Compound, Case, Theory, Remark, Result
amorphous SiO2 with 4.1×10¹⁴ OH/cm², "reaction O-H* + GaCl3 → O-GaCl2* + HCl at a full inhibitor layer of (dimethylamino)trimethylsilane (bound by SiMe3(NMe2) + H* → SiC3H9* + C2H7N; 2.8 per nm²), 1.45 nm² cell, gas at 10 Pa", transition-state theory on rev-vdW-DF2//r2SCAN+rVV10, not checked against measurements; includes a rearrangement of the surface; one patch of a glass that a learned potential made; the slab has a lower form; with estimated vibrations, Arrhenius activation energy of the reaction from the adsorbed state (250 °C) 0.98 eV; log10 of the rate constant of the reaction from the adsorbed state in s⁻¹ (250 °C) 3.7; log10 of the reverse rate constant in s⁻¹ (250 °C) 11.4; log10 of the reaction probability per collision (250 °C) -9.0
pristine TiN(100), "reaction ZrCp(NMe2)3 → Zr(C5H5)(NMe2)2* + NMe2* (ZrCp(NMe2)3 = (cyclopentadienyl)tris(dimethylamido)zirconium) at a full inhibitor layer of butanethiol (bound by BuSH → C4H9S* + ½ H2; 5.6 per nm²), 1.78 nm² cell, gas at 10 Pa", transition-state theory on rev-vdW-DF2//r2SCAN+rVV10, "not checked against measurements; a surface atom is drawn up, over an unknown barrier; from a constrained structure, not a true saddle; its electronic state is in doubt; the inhibitors move aside, over an unknown barrier; the reference layer relaxed to a lower form; with estimated vibrations", Arrhenius activation energy of the reaction from the adsorbed state (250 °C) 6.45 eV; log10 of the rate constant of the reaction from the adsorbed state in s⁻¹ (250 °C) -54.1; log10 of the reaction probability per collision (250 °C) -69.5
clean Ru(0001) surface, "reaction AlH3(NMe3) → AlH2(NMe3)* + H* (AlH3(NMe3) = trihydrido(trimethylamine)aluminium) at a full inhibitor layer of butanethiol (bound by BuSH → C4H9S* + ½ H2; 5.7 per nm²), 1.57 nm² cell, gas at 10 Pa", transition-state theory on rev-vdW-DF2//r2SCAN+rVV10, "not checked against measurements; from a constrained structure, not a true saddle; other bonds change too; the inhibitors move aside, over an unknown barrier; the top may be a constrained point on the way into the layer; with estimated vibrations", Arrhenius activation energy of the reaction from the adsorbed state (250 °C) 2.56 eV; log10 of the rate constant of the reaction from the adsorbed state in s⁻¹ (250 °C) -12.6; log10 of the reverse rate constant in s⁻¹ (250 °C) -7.9; log10 of the reaction probability per collision (250 °C) -27.3
amorphous HfO2 with 6.7×10¹⁴ OH/cm², "reaction [C8H17S]* + HfCp(NMe2)3 → NMe2* + [C8H17S]Hf(C5H5)(NMe2)2 (HfCp(NMe2)3 = (cyclopentadienyl)tris(dimethylamido)hafnium) at a full inhibitor layer of 1-octanethiol (bound by OctSH + OH* → C8H17S* + H2O; 4.2 per nm²), 1.19 nm² cell, gas at 10 Pa", transition-state theory on r2SCAN+rVV10, "not checked against measurements; from a constrained structure, not a true saddle; one patch of a glass that a learned potential made; with estimated vibrations", Arrhenius activation energy of the reaction from the adsorbed state (250 °C) 4.15 eV; log10 of the prefactor of the reaction from the adsorbed state in s⁻¹ (250 °C) 8.1; log10 of the rate constant of the reaction from the adsorbed state in s⁻¹ (250 °C) -31.9; log10 of the reaction probability per collision (250 °C) -45.2
clean W(110) surface, "reaction C5H7N2* + H2O → IMe + OH* at a full inhibitor layer of 1,3-dimethylimidazol-2-ylidene (bound by IMe → C5H7N2* + ½ H2; 3.4 per nm²), 1.48 nm² cell, gas at 10 Pa", transition-state theory on r2SCAN+rVV10, this method missed its lab check on layers' densities and losses; other bonds change too, Arrhenius activation energy of the reaction from the adsorbed state (250 °C) 0.49 eV; log10 of the prefactor of the reaction from the adsorbed state in s⁻¹ (250 °C) 11.2; log10 of the rate constant of the reaction from the adsorbed state in s⁻¹ (250 °C) 6.4; log10 of the reverse rate constant in s⁻¹ (250 °C) 5.7; Arrhenius activation energy of desorption of the gaseous product (250 °C) 1.65 eV; log10 of the prefactor of desorption of the gaseous product in s⁻¹ (250 °C) 19.6
clean Cu(111) surface, "reaction Ru(EtCp)2 → C14H17Ru* + H* (by C-H scission; Ru(EtCp)2 = bis(ethylcyclopentadienyl)ruthenium) at a full inhibitor layer of (dimethylamino)dimethyl(octyl)silane (bound by SiMe2(nOct)(NMe2) → SiC12H28N* + ½ H2; 1.3 per nm²), 1.48 nm² cell, gas at 10 Pa", transition-state theory on optB88-vdW//r2SCAN+rVV10, "not checked against measurements; an unconfirmed saddle; the inhibitors move aside, over an unknown barrier; with estimated vibrations", Arrhenius activation energy of the reaction from the adsorbed state (250 °C) 1.70 eV; log10 of the rate constant of the reaction from the adsorbed state in s⁻¹ (250 °C) -2.5; log10 of the reverse rate constant in s⁻¹ (250 °C) 4.4; log10 of the reaction probability per collision (250 °C) -12.5